First-principles data

PBEsol predicts that ordered Ge0.75Si0.25O2 (C2/m) (+0.75% shear, axes [100] and [010]) has a harmonic average of the effective mass of holes over crystal directions of 1.276 m_0, an E_strain of 0.254 meV/atom and a τ of 1.208 GPa. GLLB-SC gives PbCdS2 (P3m1) (external pressure of 4 GPa) a harmonic average of the effective mass of holes over crystal directions of 0.678 m_0. PBE gives ordered SnS1.75Se0.25 (R3m) ([0001] axis strained uniaxially by +2%) (remark: doubtful) a harmonic average of the effective mass of holes over crystal directions of 0.938 m_0. PBE predicts that ScTaO4 (Cmmm) has a harmonic average of the effective mass of holes over crystal directions of 2.233 m_0, an isotropic shear modulus μ (Hill approximation) of 93.19 GPa, an E_VRH of 239.8 GPa, an isotropic Poisson ratio (VRH) of 0.287 and a v_L (polycrystal) of 6.882 km/s. PW91 predicts that ordered GeS0.5Se0.5 (P21/m) ([100] axis strained uniaxially by -1.6%) has a harmonic average of the effective mass of holes over crystal directions of 0.425 m_0. r2SCAN predicts that MgSn2TeO6 (Fm-3m) (constrained to the MgPb2TeO6 lattice) (remark: doubtful) has a harmonic average of the effective mass of holes over crystal directions of 0.597 m_0. r2SCAN predicts that CsLiSnN2 (P-4m2) (+1% biaxial strain in the (001) plane, other dimensions held) (remark: doubtful) has a harmonic average of the effective mass of holes over crystal directions of 1.607 m_0. PBEsol predicts that Al6PN5 (P31m) (remark: doubtful) has a harmonic average of the effective mass of holes over crystal directions of 0.787 m_0.